Calculated properties

a-InGaZnO4 (cooling rate 270 K/ps), O atom (bonded to 2 In and 1 Zn; 2.81 Å from the defect) at interstitial H (charge +1; as a hydroxyl; nearest metals Ga at 2.3 Å, Ga at 2.7 Å, Zn at 2.7 Å, In at 2.8 Å and Zn at 3.0 Å) | LAK on r2SCAN geometries (remark: such values missed their lab check; a learned potential made the glass) | quadrupole coupling C_Q of ¹⁷O: 4.52 MHz